First-principles data

Compound & System & Functional & Remark & Intrinsic coercive field from the path's steepest slope (forward) [MV/cm] & Intrinsic coercive field from the path's steepest slope (backward) [MV/cm] \\
\hline
Pca2₁ Hf$_{0.5}$Zr$_{0.5}$O$_{2}$ with Y on 6.25% and Ta on 6.25% of the cation sites & film orientation (001), biaxial strain +2%, one Hf$_{14}$Zr$_{14}$Y$_{2}$Ta$_{2}$O$_{64}$ SQS, switching path: uniform, polar ↔ spacer layer swap & LDA & the same calculation in r2SCAN+rVV10 missed its lab check; real films switch at far lower fields & 29.9 & 29.0 \\
polar orthorhombic (Pca21) Hf$_{0.5}$Zr$_{0.5}$O$_{2}$ with Ce on 12.5% of the cation sites & biaxially strained (-2%) (111) film, single Hf$_{14}$Zr$_{14}$Ce$_{4}$O$_{64}$ SQS, coherent polarization reversal, O-crossing path through Pbcm (cation planes traversed) & GGA-PBEsol & the same calculation in r2SCAN+rVV10 missed its lab check; real films switch at far lower fields & 15.4 & 14.2 \\
polar orthorhombic Hf$_{0.5}$Zr$_{0.5}$O$_{2}$ (space group 29) with cation-site Eu at 6.25% and compensating O vacancies on 1.56% of the O sublattice & σ = 0, Hf$_{15}$Zr$_{15}$Eu$_{2}$O$_{63}$ SQS (one configuration), homogeneous P reversal through Pbcm, O anions traversing the metal planes & GGA-PBEsol & the same calculation in r2SCAN+rVV10 missed its lab check; real films switch at far lower fields & 17.4 & 16.4 \\
polar orthorhombic (Pca21) HfO2 with Gd on 6.25% of the cation sites and compensating vacancies on 1.56% of the O sites & (111) film at -2% biaxial strain, one quasi-random Hf30Gd2O63 cell, uniform polarization reversal with oxygen crossing the cation planes, through Pbcm & LDA & the same calculation in r2SCAN+rVV10 missed its lab check; real films switch at far lower fields & 17.3 & 17.0 \\
polar orthorhombic (Pca21) Hf$_{0.75}$Zr$_{0.25}$O$_{2}$ with Ti on 3.12% of the cation sites & σ = 0, Hf$_{23}$Zr$_{8}$TiO$_{64}$ SQS (one configuration), homogeneous P reversal through Pbcm, O anions traversing the metal planes & GGA-PBEsol & the same calculation in r2SCAN+rVV10 missed its lab check; real films switch at far lower fields & 16.3 & 16.3 \\
polar orthorhombic (Pca21) ZrO$_{2}$ with Ce on 6.25% of the cation sites & biaxially strained (+2%) (001) film, single Zr$_{30}$Ce$_{2}$O$_{64}$ SQS, coherent polarization reversal, O-crossing path through Pbcm (cation planes traversed) & LDA & the same calculation in r2SCAN+rVV10 missed its lab check; real films switch at far lower fields & 13.1 & 13.1 \\
polar orthorhombic (Pca21) Hf0.5Zr0.5O2 & (101) film at -2% biaxial strain, one quasi-random Hf16Zr16O64 cell, uniform polarization reversal with the polar and spacer layers swapping roles & r²SCAN & the same calculation in r2SCAN+rVV10 missed its lab check; real films switch at far lower fields & 10.7 & 10.0 \\
polar orthorhombic HfO$_{2}$ (space group 29) with cation-site La at 6.25% and compensating O vacancies on 1.56% of the O sublattice & (001) layer under equibiaxial strain of -3%, one Hf$_{30}$La$_{2}$O$_{63}$ special quasi-random cell, domain-wall-free polarization reversal through the tetragonal phase & GGA-PBEsol & the same calculation in r2SCAN+rVV10 missed its lab check; the tetragonal structure is distorted; real films switch at far lower fields & 20.9 & 13.3 \\